First-principles data

When the band of the bend of OH bonded to Ge (one mode per cell) at the reacting site before the step Ge-O-H* + HfCl4 → Ge-O-HfCl3* + HCl (earlier: GeCl4 binds at O-H and loses Cl as HCl, then H2O replaces the grafted group's Cl with OH, releasing HCl (three times)) on hydroxylated α-cristobalite SiO₂(101) (single silanols, 4.9 OH/nm²) (1.6 nm² cell) is calculated with PBEsol (remark: such values missed their lab check in r2SCAN+rVV10), the harmonic frequency ω is 1339 cm^-1.